DFT results

With r2SCAN, we obtain for a substitutional iron impurity at the silicon site in alpha-quartz SiO2 (in its lowest form at each charge) (remark: the supercell may bias an open shell's anisotropy; not checked against measurements) a P_min (q = +1, EF at VBM), lowest principal value of the elastic dipole tensor Pij (P > 0 for expansion) of -2.0 eV, an elastic dipole P_mid (intermediate eigenvalue, positive for outward expansion of the crystal), charge +1, EF = VBM of -0.8 eV and a highest principal component of the elastic dipole tensor, P_max (charge state +1, Fermi level at the valence band maximum, positive for expansion of the host) of 1.0 eV.
Calculations on the reaction [C12H28NSi]* + HfCl4 → Cl* + [C12H28NSi]HfCl3* at a full inhibitor layer of (dimethylamino)dimethyl(octyl)silane (bound by SiMe2(nOct)(NMe2) → SiC12H28N* + ½ H2; 1.3 per nm²) on clean (111) facet of Cu (1.48 nm² cell, gas at 10 Pa) with transition-state theory on rev-vdW-DF2//r²SCAN+rVV10 (remark: not checked against measurements; with estimated vibrations) yield a lg(k/s⁻¹) for the reaction starting from the adsorbed state, 250 °C of 2.0.
With RPBE//rev-vdW-DF2, we obtain for Al(CH3CH(CH2)CH3)3/RhAl(110) (Al/Rh-terminated) (remark: the same calculation in rev-vdW-DF2 missed its lab check; some starts fell apart, so it may be short-lived) an adsorption energy E_ads (negative = bound) of 0.54 eV and a formation energy w.r.t. Al(s) + CH4(g) + H2(g) of 10.19 eV.
Calculations on an O atom (neighbours Zn at 1.98 Å (which has 4 O), Zn at 1.99 Å (4 O), In at 2.12 Å (6 O), In at 2.38 Å (6 O)) in amorphous indium-zinc oxide (1:1 In:Zn) (defect-free, quenched sample 3, 1 eV broadening, energy scale calibrated to ZnO's measured peak) with r²SCAN with a full core hole (remark: such values missed their lab check; a learned potential made the glass) yield an O K-edge onset energy (σ = 0.25 Mb) of 531.84 eV, an O K-edge XAS intensity-weighted average energy (IWAE, 528–548 eV) of 538.30 eV, an energy of the 1st of 2 peaks in the oxygen K-edge X-ray absorption spectrum of 533.9 eV and an O K-edge absorption peak energy (2nd of 2 peaks) of 538.4 eV.
Calculations on the gas-phase dissociative electron attachment e⁻ + Si(CH2Ph)Cl3 → SiCl3 + CH2Ph⁻ with B2GP-PLYP-D3(BJ)//ωB97X-D3(BJ) (remark: not checked against measurements) yield a minimum energy thermochemically required for the reaction at 0 K of 2.62 eV.
Calculations on Sr/Ge co-substituted wurtzite GaN with cation-site fractions of 8.33% Sr and 8.33% Ge (stress-free, one quasi-random Ga40Sr4Ge4N48 cell) with r²SCAN+rVV10 yield a mean basal-plane Born effective charge of N (⊥ c) of -2.67 e and a mean Born dynamical charge of N along [0001] or [001] (c axis) of -2.80 e.
Calculations on a Cl atom (bonded to Si of the surface) of reacted HfCl4 (split into Cl3FHf (with F from the slab, on F) and Cl (on Si)) on F-terminated Si(111) (one F per top-layer Si atom) (coverage 0.87 per nm²) with r²SCAN ΔSCF on r²SCAN+rVV10 geometries (remark: not checked against measurements; an idealized termination; other products may be lower) yield a Cl 2p3/2 CLS vs. Hf-bonded Cl in gas-phase HfCl4 of -0.77 eV, a Cl 2p3/2 binding-energy shift excluding final-state relaxation, relative to Cl bound to Hf in gaseous HfCl4 of 1.06 eV and a Cl 2p3/2 final-state shift (screening part only) vs. Hf-bonded Cl in HfCl4(g) of -1.83 eV.
Calculations on a vdW heterojunction of 1L CdBr2 on 1L InSe with antiparallel AbbA-BaC stacking order (sites lettered from the bottom, anions in capitals, strained to a common lattice) with rev-vdW-DF2 (remark: not checked against measurements) yield a theoretical band gap of 1.43 eV.
With PBE0-D3(BJ)/SMD//B3LYP-D4 with no outer waters, we obtain for the aqueous conversion of [Co(C2O4)2(H2O)2]²⁻ (octahedral, quartet, ligand bound by 4 carboxyl O) to [Co(C2O4)2(H2O)]²⁻ (trigonal bipyramidal, quartet, ligand bound by 4 carboxyl O) (balanced by liquid water; ligand, in any protonation state: oxalate) (remark: not checked against measurements) a standard Gibbs free energy change at 25 °C of 2.8 kJ mol⁻¹.
With r²SCAN+rVV10, we obtain for a C atom (in C4H10AlO; bonded to 3 H and C; one of 2 alike) of reacted AlMe2(OiPr) (split into C4H10AlFO (with F from the slab, on F) and CH3 (on Si)) on β-Si3N4(0001) with 6.0 F and 6.0 NH per nm² (coverage 0.67 per nm²) (remark: other products may be lower) a r(C-H) of 1.09 angstrom, a C–C bond length of 1.52 angstrom and a z coordinate relative to the highest non-hydrogen atom of the slab without adsorbate of 2.5 angstrom.
With HSE06, we obtain for V_O + 2 F near the a-Al2O3/a-InGaZn4O7 interface (6.4 Å into the amorphous InGaZn4O7 from interface 1) (remark: one site in one model; a lower structure may be missing; not checked against measurements) a passivation reaction energy at the midgap Fermi level of amorphous InGaZn4O7, chemical potential set by F2 molecules (negative if exothermic) of -5.73 eV and a passivation energy by reaction with 2 HF molecules and release of H2, negative if exothermic, Fermi level at midgap of amorphous InGaZn4O7 of 0.08 eV.
With ωB97M-V with measured sublimation enthalpies, we obtain for the reaction Rh(C2H4)2(acac)(g) + 3 Zn(C2H5)2(g) → Rh(s) + 3 Zn(g) + 19/2 C2H4(g) + 2 CO(g) + 7/2 H2(g) (acac: acetylacetonate) (remark: this method missed its lab check) a heat of reaction at 298 K (ΔH) of 8.09 eV.
With r²SCAN+SOC + Boltzmann transport with a constant mean free path, we obtain for Nb (space group Im-3m) (r2SCAN structure) (remark: the same calculation in r2SCAN missed its lab check) a low-field ordinary Hall constant at 295 K (positive if hole-like) of 0.950 ×10⁻¹⁰ m³/C.
Calculations on near-interfacial nitrogen vacancy in the Si2N2O/Si(001) system (1.7 Å into the amorphous Si2N2O from interface 2, at a site bonded to 3 Si) with TASK (remark: one site in one model; a nearby site is lower; a lower state of another sort isn't counted; the same calculation in HSE06 missed its lab check) yield a trap energy ET − EV for the +1/0 transition, referenced to the Si valence band of 0.23 eV.
Calculations on a two-atom system of uncharged He and S in free space (lowest electronic state found, spin-unrestricted) with scalar-relativistic r²SCAN yield a S² expectation value at an internuclear distance of 0.05 Å of 0.00, a S² expectation value at an internuclear distance of 0.07 Å of 0.00, a S² expectation value at an internuclear distance of 0.1 Å of 0.00, a S² expectation value at an internuclear distance of 0.125 Å of 0.00, a S² expectation value at an internuclear distance of 0.15 Å of 0.00 and a S² expectation value at an internuclear distance of 0.2 Å of 0.00.
With LAK on r²SCAN geometries, we obtain for an O atom (bonded to 2 In and 1 Zn; 3.08 Å from the defect) at an O vacancy holding one H (charge +1; as H on metal; the missing O was bonded to 2 In and 1 Ga; nearest metals Ga at 1.5 Å, In at 2.2 Å, In at 2.7 Å, Ga at 3.5 Å and Ga at 3.6 Å) in InGaZnO4 (amorphous, quench rate = 270 K/ps) (remark: such values missed their lab check; a learned potential made the glass) a nuclear quadrupole coupling constant C_Q of ¹⁷O of 5.11 MHz.
With HSE06 (relaxed in HSE06), we obtain for two H trapped at one O vacancy in amorphous In–Zn–O with an In:Zn cation ratio of 1:3 (Fermi level at the conduction band minimum, against ½O2 and ½H2) (remark: a learned potential made the glass; not checked against measurements) a formation energy spread (1σ) over sites at charge +2 of 0.39 eV and a formation energy spread (1σ) over sites at charge 0 of 0.28 eV.
With ωB97M-V//r²SCAN+rVV10, we obtain for atomic oxygen on the bare MgO(100) surface (coverage 0.71 per nm²) (remark: not checked against measurements) an adsorption energy (negative if bound) of -2.06 eV and a binding energy relative to ½ O2 (negative = more stable than ½ O2) of 0.62 eV.
Calculations on the gas-phase dissociative ionization e⁻ + AlF(OH) → Al(OH) + F⁺ + 2 e⁻ with CCSD(T)//ωB97X-D3(BJ) (remark: not checked against measurements) yield a minimum energy thermochemically required for the reaction at 0 K of 21.95 eV.
With B2GP-PLYP-D3(BJ)//ωB97X-D3(BJ), we obtain for the gas-phase dissociative electron attachment e⁻ + AlMe2(NHMe) → AlMe(NHMe) + CH3⁻ (remark: not checked against measurements) a minimum energy thermochemically required for the reaction at 0 K of 3.53 eV.
Calculations on Al(CH2CHCH2)(CH3)2 adsorbed on IrAl(110) exposing both Al and Ir atoms with RPBE//rev-vdW-DF2 (remark: the same calculation in rev-vdW-DF2 missed its lab check on binding energies; some starts fell apart, so it may be short-lived) yield an adsorption Gibbs free energy ΔG_ads(T, p) at T = 200 °C and p = 10 Pa, harmonic approximation of 0.26 eV, an adsorption Gibbs free energy ΔG_ads(T, p) at T = 300 °C and p = 10 Pa, harmonic approximation of 0.58 eV and an adsorption Gibbs free energy ΔG_ads(T, p) at T = 400 °C and p = 10 Pa, harmonic approximation of 0.90 eV.
With PBEsol on r²SCAN geometries, we obtain for an interstitial titanium atom in WSi2 (space group I4/mmm) (remark: not checked against measurements; may not be converged with the cell's size) an E_sol(Ti) vs. bulk Ti of 6.58 eV.
Calculations on one CO molecule in amorphous Si:H at 10 at.% H concentration (cell composition H12Si108) (at one cell's lowest site, centred 2.5 Å from the nearest atom of the undisturbed glass, closest contact O to H 2.53 Å) with PBE0-D3(BJ) on r²SCAN+rVV10 geometries (remark: not checked against measurements; a learned potential made the glass; for the intact gas, which may also react with the glass) yield a solution energy (relative to the free gas, negative if bound) of -0.29 eV.
With rev-vdW-DF2//r²SCAN+rVV10, we obtain for the reaction GeH4(g) → GeH3* + H* (dissociative adsorption) at the two atoms of one dimer (bare Si and bare Si) on clean 2×1 surface of pseudomorphic Si0.25Ge0.75(001) with the Si in-plane lattice parameter (in-plane strain −3.0%) (2.36 nm² cell) (remark: not checked against measurements; one random arrangement of the alloy) an energy of adsorption before reaction, with negative values for bound states of -0.33 eV and a product energy referenced to the separated reactants, at the energetically preferred site found of -2.02 eV.